{"compound": "LaLuCu2O2Se2", "space_group": "P4mm", "method": "r2SCAN meta-GGA", "remark": "without LO-TO splitting", "highest-frequency Γ mode without LO–TO splitting [cm⁻¹]": 492}
{"compound": "rhombohedral Mg3Al2O6", "space_group": "R3m", "method": "DFT (PBEsol)", "formation energy per atom [eV/atom]": -2.8}
{"compound": "Sc2AgZn", "space_group": "Cmcm", "method": "AM05", "DOS within ~0.2 eV of EF [states/eV per atom]": 0.847}
{"compound": "CsRbCaH4", "space_group": "I4mm", "system": "+4.5% shear strain between [100] and [001]", "method": "r2SCAN meta-GGA", "remark": "without LO-TO splitting", "highest-frequency Γ mode without LO–TO splitting [cm⁻¹]": 1095}
{"compound": "trigonal Mg2Cd2S3Se", "space_group": "P3m1", "method": "PBEsol+D3", "formation energy per atom [eV/atom]": -1.0}
{"compound": "trigonal LaCu2InO4", "space_group": "P-3m1", "system": "biaxially strained by +3% in the (0001) plane, cell otherwise fixed", "method": "HSE06 hybrid DFT", "calculated min. direct gap [eV]": 1.932, "E_strained − E_unstrained [meV/atom]": 19.60, "half-trace of the in-plane stress tensor (compression negative) [GPa]": 6.135}
{"compound": "orthorhombic Ba3La", "space_group": "Cmmm", "system": "in the Ba3Sr lattice", "method": "DFT (PBEsol)", "DOS within ~0.2 eV of EF [states/eV per atom]": 1.617, "Fermi velocity averaged over the Fermi surface [10⁵ m/s]": 2.131}
{"compound": "ZnHg4SSeTe3", "space_group": "Cm", "method": "HSE06 hybrid DFT", "calculated bandgap energy [eV]": 0.0}